According to LAK on r²SCAN geometries, a Zn atom (neighbours O at 1.92, 1.94, 1.97 and 2.02 Å; nearest metal Zn at 2.93 Å; 4.67 Å from the defect) at an O vacancy (charge +1; the missing O was bonded to 3 Ga; nearest metals Ga at 1.7 Å, Ga at 2.7 Å, Ga at 3.2 Å, Zn at 3.3 Å and Zn at 3.4 Å) in amorphous In-Ga-Zn oxide (In:Ga:Zn = 1:2:1) (remark: a learned potential made the glass; this form is never the stable one in HSE06) has a s-orbital spin population in the atom's PAW sphere of 0.003 electrons, an atomic p spin population (PAW sphere) of 0.003 electrons and a d-projected spin population within the atomic PAW sphere of 0.001 electrons.
According to r²SCAN+rVV10, the etch step (*O)2SiF2 + CF2(g) → (*O)SiF2-CF2-*O (CF2 inserting into the Si-O back bond; once the site has reacted with 1 HF) on α-cristobalite SiO2(101) slab terminated with F at an areal density of 4.9 nm⁻² (computational cell spanning 1.63 nm² in the surface plane) (remark: this method missed its lab check on barriers) has a forward barrier from the adsorbed state of 0.49 eV, a relative TS energy (separated reactants = 0) of 0.25 eV, a backward barrier of 1.11 eV and an overall Ea (max. rise from any state to a later state) of 0.49 eV.
At the r²SCAN+rVV10//rev-vdW-DF2 level, the reaction Al(CH3)Cl2* → Al(CH3)Cl* + Cl* on Al-terminated θ-CuAl2(001) (remark: the same calculation in rev-vdW-DF2 missed its lab check) shows a transition-state energy relative to the adsorbed reactant of 0.34 eV and a transition-state energy referenced to the vapour-phase reactant of -1.30 eV.
According to LAK on r²SCAN geometries, an H atom (neighbours In at 1.78 Å (which has 4 O); nearest O at 2.45 and 2.47 Å) at an O vacancy holding one H (charge 0; as H on metal; the missing O was bonded to 2 In and 2 Zn; nearest metals In at 2.0 Å, Zn at 2.0 Å, In at 2.2 Å, Zn at 2.7 Å and Ga at 3.6 Å) in amorphous multicomponent oxide with In, Ga and Zn cations in a mole ratio of 5:1:6 (remark: not checked against measurements; a learned potential made the glass; this form is never the stable one in HSE06) has an isotropic hyperfine constant A_iso of ¹H of 60.4 MHz, a ¹H hyperfine interaction along the principal axis of weakest coupling of 59.1 MHz, an intermediate-magnitude principal value of the ¹H hyperfine tensor of 59.5 MHz and a ¹H hyperfine interaction along the principal axis of strongest coupling of 62.5 MHz.
At the binary-encounter-Bethe (BEB) theory on Hartree-Fock orbitals with an ωB97M-V threshold level, gaseous MgEt(NH2) (name: amido(ethyl)magnesium) (remark: not checked against measurements) shows a maximum total electron-impact ionization cross section of 11.6 Å² and an electron impact energy at maximum σ_ion of 67 eV.
At the r2SCAN level, the recoil ejection of Si from the surface of clean Si(100)-p(2×2) with buckled dimers (kick along the outward normal to the Si atom, which has 4 Si-Si bonds to the surface and lies 1.46 Å below the highest atom, 1.18 nm² cell at 0 K) (remark: this method missed its lab check on differences between elements' cohesive energies) shows an unrelaxed binding energy of Si (cost of removal as a neutral atom, all atoms fixed) of 8.08 eV.
At the rev-vdW-DF2 level, Ni(CH3N(CH3)CH2C(CH3)O)* → Ni* + CH3N(CH3)CH2C(CH3)O* on the Si-terminated NiSi2(111) surface (remark: the surface itself rearranges; an earlier saddle may be higher) shows a Ni-N bond length in the transition state (breaking bond) of 3.08 Å, an imaginary frequency of the transition state (magnitude, rigid slab) of 57 cm^-1, a net Bader charge of the adsorbate at the transition state of -1.57 e and a ZPE difference between transition state and initial state of -0.04 eV.
According to transition-state theory on RPBE with r²SCAN+rVV10's prefactor, a single Cu adatom at an A-type step on Cu(111) with Sn in every other edge site (remark: the same calculation in r2SCAN+rVV10 missed its lab check on barriers; the adatom is metastable, as it's lower once it enters or rearranges the surface; the added element's arrangement is assumed; the prefactor is assumed, and may be tenfold off) has a step-edge exchange rate per path for adatom descent at 25 °C of 9.6e+08 s⁻¹, a step-edge exchange rate per path for adatom descent at 100 °C of 4.4e+09 s⁻¹, a step-edge exchange rate per path for adatom descent at 250 °C of 2.5e+10 s⁻¹ and a step-edge exchange rate per path for adatom descent at 400 °C of 6.7e+10 s⁻¹.
At the transition-state theory on r²SCAN+rVV10 with PBEsol's prefactor level, a single Ir adatom at an A-type step on Ir(111) with Mn in every other edge site (remark: this method missed its lab check on barriers; the adatom is metastable, as it's lower once it enters or rearranges the surface; the added element's arrangement is assumed; the prefactor is assumed, and may be tenfold off) shows a step-edge exchange rate per path for adatom descent at 25 °C of 3.9e+10 s⁻¹ and a step-edge exchange rate per path for adatom descent at 100 °C of 9.2e+10 s⁻¹.
According to HSE06, Rh substituting for Zr (Rh_Zr) in monoclinic zirconia in P2_1/c, #14 (overall spin moment 3 μB when the defect charge is +2, 2 μB when it is +1) (remark: the same atoms are lower as another defect) has a mass-weighted atomic displacement between the relaxed +2 and +1 charge states of 2.46 amu^½ Å and a ΔR_max between charge states +2 and +1 of 0.13 Å.
At the ωB97M-V//ωB97X-D3(BJ) level, the gas-phase ion-pair formation e⁻ + HfCl3(OMe) → HfCl2(OMe)⁺ + Cl⁻ + e⁻ (remark: not checked against measurements) shows a 0 K thermochemical limit for the reaction of 8.83 eV.
At the HISS level, a vacancy–Si defect pair (V_N–Si_N) in β-silicon nitride (at N sites with 3 Si neighbors (average 1.73 Å) and 3 Si neighbors (average 1.74 Å), spin moment 1 μB in the +3 charge state and 0 μB in the +2 charge state) (remark: the pair isn't bound at some charges; this method missed its lab check) shows a (+3/+2) thermodynamic transition level above the valence band edge of 0.50 eV and a (+3/+2) thermodynamic transition level below the conduction band edge of 6.12 eV.